Simulation summary

crystal & space group & measured & theory & theoretical bandgap energy [eV] \\
\hline
orthorhombic La2MgO4 & Pbcm & - & HSE & 5.08 \\
PtS & P42/m & PtS (tetragonal, B17, P42/mmc): optical gap = 0.8 eV (polycrystal) & HSE & 1.25 \\